With MACE-MPA-0 (machine-learned potential), we obtain for HfCu2Ba2SeS4 in C2/m, #12 a mean atomic volume of 24 Å3/atom.